First-principles data

MACE-MPA-0 (machine-learned potential) predicts that Rb₄Cu₃AuO₈ (space group Cm, monoclinic) has a transverse speed of sound in a polycrystal of 1.871 km/s and an elastic Debye temperature of 226.2 K.
PET-OMat-S+D3(BJ) (machine-learned potential) gives LiNaPb2Br4Cl2 (space group P1) a transverse speed of sound in a polycrystal of 1.239 km/s and an elastic Debye temperature of 134.7 K.
PET-OMat-S (machine-learned potential) predicts that Ag₇InSn₂ (space group C2/m, monoclinic) has a transverse speed of sound in a polycrystal of 1.272 km/s and an elastic Debye temperature of 158.5 K.
MACE-MPA-0 (machine-learned potential) gives Nb8Zn2C4AsP (space group Imm2) a transverse speed of sound in a polycrystal of 3.505 km/s and an elastic Debye temperature of 476.4 K.
PET-MAD-S 1.6+D3(BJ) (machine-learned potential) gives AlGaBi₂V₄O₁₆ (space group P1, triclinic) a transverse speed of sound in a polycrystal of 2.700 km/s and an elastic Debye temperature of 399.8 K.
PET-OMAD-S (machine-learned potential) predicts that In₂AlGaP₂As₂ (space group P2, monoclinic) has a transverse speed of sound in a polycrystal of 2.604 km/s and an elastic Debye temperature of 299.8 K.
MACE-MPA-0 (machine-learned potential) predicts that MgHgZnCdS₄ (space group Pm, monoclinic) has a transverse speed of sound in a polycrystal of 2.007 km/s and an elastic Debye temperature of 232.7 K.
MACE-MPA-0 (machine-learned potential) gives Ni₄Au₂CuAg₂ (space group C2/m, monoclinic) a transverse speed of sound in a polycrystal of 1.889 km/s and an elastic Debye temperature of 261.0 K.
DFT-r2SCAN gives FePd₂Ni₅ (space group I4/mmm, tetragonal) a transverse speed of sound in a polycrystal of 3.004 km/s and an elastic Debye temperature of 438.4 K.
SevenNet-l3i5+D3(BJ) (machine-learned potential) gives Cd₄OSe₂S (space group Pc, monoclinic) a transverse speed of sound in a polycrystal of 1.492 km/s and an elastic Debye temperature of 173.8 K.
SevenNet-l3i5 (machine-learned potential) predicts that HfZr3Ni4Ga2Sb2 (space group C2) has a transverse speed of sound in a polycrystal of 2.131 km/s and an elastic Debye temperature of 269.8 K.
MACE-MPA-0 (machine-learned potential) gives La₄OsRhFe₂Si₈ (space group Cm, monoclinic) a transverse speed of sound in a polycrystal of 3.172 km/s and an elastic Debye temperature of 394.2 K.